Simulation summary

formula, method, remark, dielectric constant κ (static)
a-Ti0.91Zr0.09O2, r2SCAN meta-GGA, a learned potential made the glass, 31.1
amorphous Sb27Ge5S50Se18, r2SCAN meta-GGA, a learned potential made the glass, 18.4